monoclinic ordered W₀.₅Mo₀.₅S₁.₇₅Se₀.₂₅ (space group Cm, monoclinic), Sb at the W position (site 2 of 2), 1 in 4
functional: r2SCAN+D3(BJ)-ATM
remark: doubtful: it includes the strain energy of another functional's geometry
ΔE_sub: 5.54 eV

cubic rhenium trioxide (space group Pm3̄m, cubic), Ta at the Re position, 25% Ta
functional: rSCAN
remark: doubtful
electronic density of states near the Fermi level (within about 0.4 eV): 0.195 states/eV per atom

orthorhombic In3 Mg1 Pt4 Zn4 (space group Pmm2, orthorhombic)
functional: DFT (PBEsol)
mass per unit volume: 11.85 g cm⁻³
mean nearest-neighbour distance: 2.678 Å
lattice parameter a: 5.027 Å
unit cell dimension b: 5.454 Å
lattice parameter c: 7.209 Å
mean interatomic distance between magnesium and its 16 nearest neighbouring atoms: 3.063 Å

germanium, (110)-oriented surface, 10.2 Å film, hydrogen-capped
functional: DFT (PBE)
surface formation energy with respect to the bulk and H₂ molecules: 0.332 J/m^2

orthorhombic ordered Mg₀.₇₅Zn₀.₂₅O (space group Cmmm, orthorhombic), Au at the Zn position, 1 in 4
functional: PBE+D3(BJ)
remark: doubtful: it includes the strain energy of another functional's geometry
ΔE_sub: 5.21 eV

WGeSi (space group Cmmm), (100) surface, 4.7 Å film
functional: DFT (PBE)
electronic density of states near the Fermi level (within about 0.2 eV): 0.692 states/eV per atom

tetragonal Al1 Co1 Rh1 Ti1 (space group P4mm, tetragonal), (110)-oriented surface, 6.4 Å film
functional: DFT (PBEsol)
work function: 4.70 eV

tetragonal La1 O8 Si2 Ta1 (space group I4̄m2, tetragonal), (100)-oriented surface, 10.3 Å film
functional: DFT (PBE)
ionization potential (IP): 6.92 eV

rhombohedral ordered Cd₀.₅Hg₀.₅S₀.₅Te₀.₅ (space group R3m, rhombohedral)
functional: r2SCAN meta-GGA
volume per atom: 30.4 Å³ per atom

cubic In7 Pt3 (space group Im3̄m, cubic)
functional: r2SCAN+rVV10
remark: doubtful
electronic density of states near the Fermi level (within about 0.4 eV): 0.261 states/eV per atom

Pt1 S4 Se2 Sn2, P at the Se position in a sheet, 1 in 6
functional: RPBE
ionization potential (IP): 5.97 eV

SnGeSe2 (space group P21/m), sheet, 2 layers
functional: rev-vdW-DF2
mean nearest-neighbour distance: 2.644 Å
vertical distance between the top and bottom atoms: 19.81 Å
average spacing between adjacent layers: 11.35 Å

L12 Ni₃Mn (space group Pm3̄m, cubic), (111)-oriented surface, 8.1 Å film
functional: DFT (PBEsol)
electronic density of states near the Fermi level (within about 0.2 eV): 1.161 states/eV per atom
spin polarisation near the Fermi level: -19.39 %
largest on-site spin moment: 3.420 μB

rock-salt LiCl (space group Fm-3m), (110) surface, 3.6 Å film
functional: DFT (PBE)
EA: 1.83 eV

orthorhombic Ag1 Bi1 K2 (space group Cmcm, orthorhombic)
functional: DFT (PBE)
heat of formation: -0.34 eV atom⁻¹

monoclinic S2 Se2 Sn1 Zr1 (space group P2/m, monoclinic)
functional: r2SCAN+rVV10
remark: doubtful: it includes the strain energy of another functional's geometry
heat of formation: -1.06 eV atom⁻¹

Bi2Te3 (space group R-3m), sheet, 2 layers
functional: HSE06 hybrid DFT
EA: 4.35 eV
experimental value: Bi2Te3 (R-3m): electron affinity = 5.2 eV

hexagonal B1 Co3 Ni1 Y1 (space group P6/mmm, hexagonal)
functional: SevenNet-l3i5 (machine-learned potential)
bulk modulus B: 170 GPa

MoSTe (space group Cm), sheet, 2 layers
functional: PBE0@PBE
theoretical electronic band gap: 2.07 eV

tetragonal strontium gallium tantalate (space group I4/m, tetragonal), (100)-oriented surface, 11.1 Å film
functional: DFT (PBE)
ionization potential (IP): 5.84 eV

Li3PS2Se2 (space group P-421m), (100) surface, 6.2 Å film
functional: DFT (PBE)
mean nearest-neighbour distance: 2.243 Å
film thickness t from the outermost nuclear positions: 5.735 Å
minimum nearest-neighbour distance: 2.037 Å

tetragonal Mg1 O2 Pb1 (space group P4mm, tetragonal), free-standing 2D crystal, 1 layer
functional: r2SCAN+rVV10
heat of formation: -1.92 eV atom⁻¹

B2 SiCo, (110)-oriented surface, 17.7 Å film
functional: DFT (PBEsol)
electronic density of states near the Fermi level (within about 0.2 eV): 0.722 states/eV per atom
spin polarisation near the Fermi level: -31.26 %
largest on-site spin moment: 0.594 μB

ceria (CeO₂)
functional: HSEsol
theoretical electronic band gap: 3.63 eV
experimental value: band gap = 3.2 eV (approximate value)